SiO₂/4H-SiC stack with (0001) and (000-1) interfaces, C vacancy (charge 0; 1.3 Å into the 4H-SiC from the interface at the Si face (0001) of 4H-SiC; nearest its centre are O at 1.1 Å, Si at 1.8 Å and Si at 1.9 Å) in a stack | PBEsol on HSE06 geometries (remark: atoms' shifts narrowly missed their lab check; one small model of the interface; atoms move off their sites) | defect-induced initial-state ΔE_B(O 1s) for one atom at a distance of 1.1 Å from the defect center 0.54 eV | defect-induced initial-state ΔE_B(Si 2p) for one atom at a distance of 1.8 Å from the defect center 0.26 eV | defect-induced initial-state ΔE_B(Si 2p) for one atom at a distance of 1.9 Å from the defect center -0.18 eV | defect-induced initial-state Si 2p binding-energy shift for one atom 2.1 Å from the defect center (lower-valued of 2 site types at that distance) 0.28 eV | initial-state Si 2p core-level shift (CLS) in binding energy due to the defect for a single atom at 2.1 Å from its centre (higher in value of 2 inequivalent sites there) 0.38 eV | defect-induced initial-state ΔE_B(O 1s) for one atom at a distance of 2.6 Å from the defect center 0.05 eV
bilayer of a-Al₂O₃ on top of a-InGaZnO₄, O vacancy (charge +2; 3.9 Å into the amorphous InGaZnO4 from the interface; nearest its centre are O at 1.7 Å, Ga at 1.8 Å and O at 1.8 Å) in a stack | PBEsol on HSE06 geometries (remark: atoms' shifts narrowly missed their lab check; one small model of the interface; includes a wider rearrangement of the stack; an unsure alignment) | initial-state O 1s core-level shift (CLS) in binding energy due to the defect for a single atom at 3.2 Å from its centre (higher in value of 2 inequivalent sites there) 0.46 eV | defect-induced initial-state ΔE_B(O 1s) for one atom at a distance of 3.3 Å from the defect center 0.52 eV | defect-induced initial-state ΔE_B(Zn 2p) for one atom at a distance of 3.5 Å from the defect center 0.03 eV | defect-induced initial-state ΔE_B(O 1s) for one atom at a distance of 3.5 Å from the defect center 0.50 eV | defect-induced initial-state ΔE_B(Ga 2p) for one atom at a distance of 3.6 Å from the defect center 0.45 eV
(100)-oriented orthorhombic Hf₀.₅Zr₀.₅O₂ on amorphous SiO₂, O vacancy with added 2 F (charge +1; spin moment 1 μB; at the interface; nearest its centre are F at 1.0 Å, Hf at 1.5 Å and F at 1.6 Å) in a stack | PBEsol on HSE06 geometries (remark: atoms' shifts narrowly missed their lab check; one small model of the interface; the alloy is an ordered stand-in) | defect-induced initial-state ΔE_B(O 1s) for one atom at a distance of 4.8 Å from the defect center 0.31 eV
GeO₂ film on the Ge(001) substrate, Ge dangling bond (backed by three O) (charge 0; spin moment 1 μB; 3.6 Å into the amorphous GeO2 from the interface; nearest its centre are Ge at 0.0 Å, O at 1.7 Å and O at 1.8 Å) in a stack | PBEsol on HSE06 geometries (remark: atoms' shifts narrowly missed their lab check; one small model of the interface) | average initial-state O 1s BE shift due to the defect for 2 atoms 4.0 Å from its center 0.01 eV
SiO₂ film on the Si(111) substrate, O dangling bond (backed by one Si) (charge +1; 4.2 Å into the amorphous SiO2 from the interface; nearest its centre are O at 0.0 Å, Si at 1.6 Å and Si at 1.6 Å) in a stack | PBEsol on HSE06 geometries (remark: atoms' shifts narrowly missed their lab check; one small model of the interface; atoms move off their sites; the defect has rebonded away from its first site) | defect-induced initial-state ΔE_B(O 1s) for one atom at a distance of 2.8 Å from the defect center 0.34 eV | defect-induced initial-state ΔE_B(O 1s) for one atom at a distance of 3.3 Å from the defect center 0.12 eV | defect-induced initial-state ΔE_B(Si 2p) for one atom at a distance of 3.4 Å from the defect center 0.09 eV | defect-induced initial-state ΔE_B(Si 2p) for one atom at a distance of 3.7 Å from the defect center 0.17 eV | defect-induced initial-state ΔE_B(O 1s) for one atom at a distance of 3.8 Å from the defect center 0.06 eV | defect-induced initial-state O 1s binding-energy shift for one atom 3.9 Å from the defect center (lower-valued of 2 site types at that distance) 0.08 eV
HfO₂/SiO₂ (La-doped) on Si(001), Si dangling bond (backed by two Si and one O) with added OH (charge 0; 0.7 Å into the amorphous SiO2 from the Si/SiO2 interface at the channel's lower face; nearest its centre are O at 0.5 Å, H at 1.0 Å and Si at 1.3 Å) in a stack | PBEsol on HSE06 geometries (remark: atoms' shifts narrowly missed their lab check; one small model of the interface) | average initial-state O 1s BE shift due to the defect for 2 atoms 4.5 Å from its center 0.01 eV | defect-induced initial-state ΔE_B(Si 2p) for one atom at a distance of 4.6 Å from the defect center -0.03 eV | defect-induced initial-state ΔE_B(Si 2p) for one atom at a distance of 4.7 Å from the defect center 0.04 eV | defect-induced initial-state ΔE_B(Si 2p) for one atom at a distance of 4.8 Å from the defect center -0.01 eV | defect-induced initial-state ΔE_B(Si 2p) for one atom at a distance of 4.9 Å from the defect center -0.02 eV
bilayer of a-Al₂O₃ on top of a-In₃GaZn₂O₈, O vacancy with added F (charge +1; 1.2 Å into the amorphous In3GaZn2O8 from the interface; nearest its centre are F at 0.0 Å, Ga at 1.9 Å and In at 2.2 Å) in a stack | PBEsol on HSE06 geometries (remark: atoms' shifts narrowly missed their lab check; one small model of the interface) | initial-state O 1s core-level shift (CLS) in binding energy due to the defect for a single atom at 3.4 Å from its centre (higher in value of 2 inequivalent sites there) 0.43 eV | defect-induced initial-state ΔE_B(In 3d) for one atom at a distance of 3.6 Å from the defect center 0.18 eV
amorphous HfO2 on amorphous InGa3Zn2O8, O vacancy with added N (charge +4; spin moment 1 μB; at the interface; nearest its centre are N at 0.0 Å, O at 1.3 Å and O at 1.4 Å) in a stack | PBEsol on HSE06 geometries (remark: atoms' shifts narrowly missed their lab check; one small model of the interface; includes a wider rearrangement of the stack; atoms move off their sites) | defect-induced initial-state ΔE_B(O 1s) for one atom at a distance of 1.3 Å from the defect center 2.71 eV | defect-induced initial-state ΔE_B(O 1s) for one atom at a distance of 1.4 Å from the defect center 2.34 eV | defect-induced initial-state ΔE_B(Hf 4f) for one atom at a distance of 2.4 Å from the defect center 0.51 eV | defect-induced initial-state ΔE_B(O 1s) for one atom at a distance of 2.5 Å from the defect center 0.72 eV | defect-induced initial-state ΔE_B(O 1s) for one atom at a distance of 2.6 Å from the defect center 0.40 eV | defect-induced initial-state ΔE_B(Hf 4f) for one atom at a distance of 2.6 Å from the defect center 0.61 eV
amorphous HfO2 on amorphous SiO2, O vacancy with added H (charge -1; 1.6 Å into the amorphous HfO2 from the interface; nearest its centre are H at 0.0 Å, Hf at 2.0 Å and Hf at 2.0 Å) in a stack | PBEsol on HSE06 geometries (remark: atoms' shifts narrowly missed their lab check; one small model of the interface; includes a wider rearrangement of the stack; atoms move off their sites) | defect-induced initial-state ΔE_B(O 1s) for one atom at a distance of 2.8 Å from the defect center -0.31 eV | defect-induced initial-state ΔE_B(Si 2p) for one atom at a distance of 2.8 Å from the defect center -1.07 eV | defect-induced initial-state ΔE_B(Hf 4f) for one atom at a distance of 3.3 Å from the defect center -0.45 eV | defect-induced initial-state ΔE_B(O 1s) for one atom at a distance of 3.3 Å from the defect center -0.29 eV | defect-induced initial-state ΔE_B(O 1s) for one atom at a distance of 3.5 Å from the defect center -0.31 eV | defect-induced initial-state ΔE_B(O 1s) for one atom at a distance of 3.6 Å from the defect center -0.61 eV